Formula; Case; Method; Remark; per-bond log10 TST rate (rate in s⁻¹) for 1 M preassociated etchant at T = 80 °C
Ge–H bond of the Ge cluster Ge(GeH3)3–H oxidized by aqueous H2O2 in the presence of HF; one-step oxidation by 1 molar preassociated etchant with 3 added explicit waters; LC-ωPBE-D3(BJ)/SMD//B3LYP-D4; "this method missed its lab check; the change with temperature is unreliable; B3LYP-D4 and ωB97M-V disagree, so the saddle may be misplaced; ωB97M-V's barriers for Ge and SiGe are far above those from measured etch rates"; -11.8